Computed values

PET-MAD-S 1.6 (machine-learned potential) gives LuSbN2F2 (No. 115) a V/N of 13 Å³/atom.

PET-OMat-S (machine-learned potential) predicts that AgAuNi2Pd2Sn2 (No. 156) (periodic 2/2 multilayer) has a V/N of 19 Å³/atom.